DFT results

1. BST50 (P4/mmm, #123), +1.6% [001] uniaxial strain, lateral dimensions fixed: AM05 elastic strain energy 3.042 meV atom⁻¹, uniaxial stress σ (positive in tension) 4.907 GPa
2. FeCo3 (Pmmm), -1% uniaxial strain along [010]: EAM (force field) elastic strain energy 0.356 meV atom⁻¹, uniaxial stress σ (positive in tension) -0.574 GPa
3. AgInI2 (I4/mcm, #140), +2% (110) biaxial strain, out-of-plane dimension fixed: r2SCAN meta-GGA elastic strain energy 3.752 meV atom⁻¹, ⟨σ∥⟩ (tension positive) 0.861 GPa
4. cubic cadmium telluride, under uniaxial strain of +0.5% in the [001] direction: PET-OMAD-S (machine-learned potential) elastic strain energy 0.080 meV atom⁻¹, uniaxial stress σ (positive in tension) 0.135 GPa
5. wurtzite magnesium telluride, +1.2% (0001) biaxial strain: PET-MAD-S 1.6 (machine-learned potential) elastic strain energy 1.891 meV atom⁻¹, ⟨σ∥⟩ (tension positive) 0.734 GPa
6. Ge5Si3 (Cm), -1% uniaxial strain along [010]: SevenNet-0 (machine-learned potential) elastic strain energy 0.528 meV atom⁻¹, uniaxial stress σ (positive in tension) -0.750 GPa
7. Ga3As2Sb (Cm, #8), under uniaxial strain of +1.6% in the [001] direction: PET-OMat-S (machine-learned potential) elastic strain energy 1.698 meV atom⁻¹, uniaxial stress σ (positive in tension) 1.342 GPa
8. SnGe (Imm2, #44), under uniaxial strain of +3.6% in the [010] direction: GFN1-xTB (tight binding) elastic strain energy 6.418 meV atom⁻¹, uniaxial stress σ (positive in tension) 1.978 GPa